When Cu2InBTe4 (I-4) is calculated with r2SCAN meta-GGA (remark: doubtful), the conduction-band effective mass is 0.40 m_0.
We ran GGA-PBEsol on trigonal ordered Cd<sub>0.125</sub>Zn<sub>0.875</sub>S (P3m1) and found that its computed minimum direct band gap is 1.635 eV.
Measurements on ScF3 (Pm-3m) find a refractive index of 1.401 (at 589 nm, only one index listed). When cubic ScF<sub>3</sub> is calculated with G0W0+BSE (remark: doubtful: the result may have an error that comes from the set-up or the analysis), the index of refraction n at a wavelength of 589 nm accounting for electron-hole attraction is 1.417.
When monoclinic Ba<sub>4</sub>Tl<sub>3</sub>InP<sub>4</sub> (Cm) is calculated with HSE06 hybrid DFT (remark: doubtful), the conduction-band effective mass is 0.87 m_0.
We ran r²SCAN+D3(BJ)-ATM on orthorhombic Ag<sub>2</sub>GeS<sub>2</sub>Se (Cmc2<sub>1</sub>) and found that its conduction-band effective mass is 0.14 m_0.
We ran r2SCAN meta-GGA on orthorhombic CaAuAgSi<sub>2</sub> (F222) and found that its mean atomic volume is 18.9 Å3/atom.
When tetragonal RuNiCuAl<sub>2</sub> (I4mm) (uniaxially strained by +2.4% along [110], zero transverse strain) is calculated with SevenNet-l3i5 (machine-learned potential), the strain energy per atom is 5.952 meV/atom and the σ<sub>uniaxial</sub> (tensile > 0) is 6.087 GPa.
When β-Mg<sub>2</sub>V<sub>2</sub>O<sub>7</sub> (-2% equibiaxial strain in (010)) is calculated with GGA-PBEsol, the minimum optical phonon frequency ω<sub>min</sub> at the Γ point (imaginary modes negative) is 70.95 cm^-1, the ⟨ε<sub>∞</sub>⟩ is 4.098 and the long-wavelength index of refraction (isotropic average) is 2.024.
We ran HISS on rhombohedral Ge<sub>3</sub>C (R-3m) ((0001)-plane biaxial strain: +2.4%, cell clamped out of plane) and found that its density of electronic states g(E) within roughly 0.2 eV on either side of the Fermi level is 0.050 states/eV per atom, its strain energy per atom is 15.44 meV/atom and its mean in-plane stress σ<sub>∥</sub> (positive = tensile) is 5.794 GPa.
We ran EAM (force field) on W3Ta8Mo (Immm) and found that its Voigt–Reuss–Hill shear modulus is 86.39 GPa, its isotropic Young's modulus in the Voigt–Reuss–Hill (VRH) scheme is 229.4 GPa, its maximum phonon frequency at Γ (simulation cell) is 208.2 cm^-1, its enthalpy of mixing ΔH<sub>mix</sub> from the Fm-3m end members WMo<sub>3</sub> and WTa<sub>3</sub> is -11.02 meV/atom, its Poisson's ratio ν<sub>H</sub> in the Hill approximation is 0.328 and its longitudinal wave speed c<sub>L</sub> in a polycrystal is 4.466 km s⁻¹.
When Al4N3P (P3m1) (at 12 GPa) is calculated with HSE06 hybrid DFT, the mean atomic volume is 11.6 Å3/atom.
We ran PBEsol+D3(BJ)-ATM on cubic MgRh<sub>2</sub>In (Fm-3m) and found that its density of electronic states g(E) within roughly 0.2 eV on either side of the Fermi level is 0.323 states/eV per atom.
We ran HSE06 hybrid DFT on tetragonal Mg<sub>2</sub>Y<sub>3</sub>Li (P4/mmm) (remark: without LO-TO splitting) and found that its maximum zone-center phonon frequency (no LO-TO splitting) is 314 cm^-1.
When HgZn2Te3 (P3m1) (+3.6% shear strain between [1-100] and [11-20]) is calculated with PET-OMAD-S (machine-learned potential), the strain energy per atom is 2.379 meV/atom and the shear stress component is 0.704 GPa.
In experiments on ZrAl3 (tetragonal, I4/mmm), the band gap is 0 eV (a metal, no gap). When L12 ZrAl<sub>3</sub> (Pm-3m) is calculated with optB88-vdW, the computed band gap is 0.00 eV.
We ran WC on monoclinic Ba<sub>6</sub>Se<sub>3</sub>Te<sub>2</sub>S (C2/m) (remark: doubtful: it includes the strain energy of another functional's geometry) and found that its enthalpy of mixing ΔH<sub>mix</sub> from the P4/mmm end members Ba<sub>2</sub>SeTe and Ba<sub>2</sub>SeS is -1.377 meV/atom.
When orthorhombic GaTaO<sub>4</sub> (Cmmm) (uniaxial strain ∥ [010]: +3%) is calculated with HSE06 hybrid DFT, the mean atomic volume is 11.2 Å3/atom.
We ran GGA-PBEsol on monoclinic SrPbTi<sub>2</sub>SnO<sub>8</sub> (Cm) (remark: doubtful) and found that its directionally averaged hole effective mass (harmonic mean) is 0.936 m_0.
We ran r²SCAN+rVV10 on orthorhombic Ca<sub>2</sub>Pd<sub>3</sub> (Immm) and found that its mean atomic volume is 20.6 Å3/atom.
We ran G0W0+BSE on BaAs2O4 (R-3m) (remark: doubtful: differences from other cells or methods may come from unequal k-meshes, smearings or other settings) and found that its first bright exciton energy E<sub>X</sub> is 3.101 eV.
We ran rev-vdW-DF2 on triclinic ordered ZnGe<sub>0.5</sub>Si<sub>0.5</sub>Sb<sub>0.5</sub>P<sub>1.5</sub> (P1) and found that its directionally averaged hole effective mass (harmonic mean) is 0.193 m_0.
We ran r2SCAN meta-GGA on BaCaPBr (R-3m) and found that its minimum optical phonon frequency ω<sub>min</sub> at the Γ point (imaginary modes negative) is 43.38 cm^-1, its orientation-averaged phonon thermal conductivity at room temperature is 1.089 W/m·K, its κ<sub>ph</sub>(300 K) perpendicular to the c axis is 1.275 W/m·K, its lattice thermal conductivity in the c direction at room temperature is 0.719 W/m·K and its mean κ<sub>lat</sub> of the monoisotopic crystal at room temperature is 1.094 W/m·K.
We ran HSE06 hybrid DFT on orthorhombic Sc<sub>6</sub>NiPd<sub>2</sub>Zn<sub>3</sub> (Cmmm) and found that its mean atomic volume is 18.1 Å3/atom.
We ran Stillinger-Weber (force field) on Cd5STe3Se (P1) and found that its bulk elastic modulus is 47 GPa.
When BeAg2SnTe3Se (P1) is calculated with PBE0, the computed minimum direct band gap is 1.936 eV.
We ran PET-OMat-S (machine-learned potential) on hexagonal ZrSe (P6<sub>3</sub>/mmc) and found that its mean atomic volume is 20.0 Å3/atom.
We ran GGA-PBEsol on tetragonal NbCo<sub>2</sub>Ni (P4/mmm) and found that its formation enthalpy is -0.25 eV per atom.
We ran r²SCAN+rVV10 on L11 CuNi (remark: doubtful) and found that its density of electronic states g(E) within roughly 0.4 eV on either side of the Fermi level is 0.941 states/eV per atom, its spin polarization ratio near the Fermi energy is -40.94 % and its highest spin moment of any atom is 0.332 μB.
When tetragonal AgHg<sub>2</sub>BSe<sub>4</sub> (I-4) is calculated with rVV10, the computed band gap is 0.00 eV.
We ran DFT-LDA on tetragonal Hf<sub>3</sub>Te<sub>2</sub> (I4/mmm) ((001)-plane biaxial strain: +1.5%, cell clamped out of plane) and found that its computed band gap is 0.00 eV.
When orthorhombic ordered SrMg<sub>0.5</sub>Zn<sub>0.5</sub> (Cmmm) is calculated with HSE06 hybrid DFT, the computed band gap is 0.00 eV.
We ran GGA-PBEsol on Ag4Zn2InGa (Cmmm) and found that its mean atomic volume is 16.6 Å3/atom.